DFT results

gas-phase dissociative ionization e⁻ + TeMe(NHtBu) → Te(NHtBu) + CH3⁺ + 2 e⁻ by ωB97M-V//ωB97X-D3(BJ) (remark: not checked against measurements) => thermochemical threshold energy at 0 K 11.88 eV
gas-phase dissociative ionization e⁻ + WO2(NEt2)2 → WO2(NEt2) + NEt2⁺ (rearranged) + 2 e⁻ by ωB97M-V//ωB97X-D3(BJ) (remark: not checked against measurements) => thermochemical threshold energy at 0 K 8.92 eV